First-principles data

Compound & Space group & Case & Theory & Electron work function [eV] \\
\hline
cubic MnAuCuAl & F-43m, cubic & (110) facet, film 4.3 angstroms in thickness & PBEsol+SOC & 4.63 \\
tetragonal Ti3Sb & I4/mcm, tetragonal & (101) facet, film 9.3 angstroms in thickness & GGA-PBEsol & 3.70 \\